Compound & Space group & Functional & Result \\
\hline
Mo$_{6}$AuSe$_{6}$ & C2/m & r2SCAN+rVV10 & nearest neighbours (Au–Se) 2.51 Å; nearest neighbours (Mo–Se) 2.56 Å \\
Fe$_{5}$ZrHf$_{4}$ & P4/mmm & r2SCAN & nearest neighbours (Hf–Fe) 2.72 Å; nearest neighbours (Zr–Fe) 2.74 Å \\
Fr2NaSbBr6 & Fm-3m & r2SCAN+rVV10 & nearest neighbours (Sb–Br) 2.79 Å; nearest neighbours (Na–Br) 2.86 Å; nearest neighbours (Fr–Br) 3.99 Å \\
NaCePuCl6 & P42nm & r2SCAN+U & nearest neighbours (Ce–Cl) 2.81 Å; nearest neighbours (Na–Cl) 2.82 Å; nearest neighbours (Pu–Cl) 2.84 Å \\
scolecite (CaAl$_{2}$Si$_{3}$O$_{10}$·3H$_{2}$O) & - & r2SCAN & nearest neighbours (H–O) 0.96 Å; nearest neighbours (Si–O) 1.60 Å; nearest neighbours (Al–O) 1.74 Å; nearest neighbours (Ca–O) 2.32 Å \\
Rh2Ir3Cu & C2/c & r2SCAN & nearest neighbours (Ir–Ir) 2.60 Å; nearest neighbours (Cu–Cu) 2.61 Å; nearest neighbours (Rh–Cu) 2.65 Å \\
PtRb$_{2}$S$_{2}$ & Cmc2$_{1}$ & r2SCAN+rVV10 & nearest neighbours (Pt–S) 2.37 Å; nearest neighbours (Rb–S) 3.24 Å \\
NaNpTeSe & R3m & r2SCAN+rVV10 & nearest neighbours (Np–Se) 2.96 Å; nearest neighbours (Na–Se) 3.09 Å; nearest neighbours (Np–Te) 3.15 Å \\
YLaK$_{2}$S$_{4}$ & P2/m & r2SCAN+rVV10 & nearest neighbours (Y–S) 2.77 Å; nearest neighbours (La–S) 2.88 Å; nearest neighbours (K–S) 3.15 Å \\
Ga$_{2}$Fe$_{3}$Mn$_{3}$ & Pmmm & r2SCAN & nearest neighbours (Fe–Fe) 2.58 Å; nearest neighbours (Mn–Fe) 2.58 Å; nearest neighbours (Mn–Ga) 2.58 Å \\
PuMn$_{2}$Tl$_{3}$Se$_{6}$ & C2/m & r2SCAN+rVV10 & nearest neighbours (Mn–Se) 2.63 Å; nearest neighbours (Pu–Se) 2.82 Å; nearest neighbours (Tl–Se) 3.19 Å \\
C$_{14}$H$_{13}$BrClN$_{3}$O$_{3}$ & P$\bar{1}$ & r2SCAN+rVV10 & nearest neighbours (H–O) 0.97 Å; nearest neighbours (H–N) 1.03 Å; nearest neighbours (C–H) 1.08 Å; nearest neighbours (C–O) 1.22 Å; nearest neighbours (C–N) 1.29 Å; nearest neighbours (C–C) 1.38 Å \\
GaCuLa$_{3}$Se$_{7}$ & P6$_{3}$ & r2SCAN+rVV10 & nearest neighbours (Cu–Se) 2.35 Å; nearest neighbours (Ga–Se) 2.36 Å; nearest neighbours (La–Se) 3.00 Å \\
WHgCs$_{2}$Cl$_{6}$ & R$\bar{3}$m & r2SCAN+U+rVV10 & nearest neighbours (W–Cl) 2.40 Å; nearest neighbours (Hg–Cl) 3.43 Å; nearest neighbours (Cs–Cl) 3.59 Å \\
BaDyFe2O5 & Pmma & r2SCAN+U & nearest neighbours (Fe–O) 1.89 Å; nearest neighbours (Dy–O) 2.39 Å; nearest neighbours (Ba–O) 2.78 Å \\
Mn$_{3}$O$_{2}$F$_{4}$ & P$\bar{1}$ & r2SCAN+U & nearest neighbours (Mn–O) 1.88 Å; nearest neighbours (Mn–F) 1.93 Å \\